monoclinic O2Zr, platinum-on-zirconium substitution, q = -2; DFT-r2SCAN (remark: such values missed their lab check, which had only other elements); defect-induced change in the 3d binding energy of one zirconium atom 4.6 Å from the center of the defect (initial-state model, relative to the perfect crystal) -0.47 eV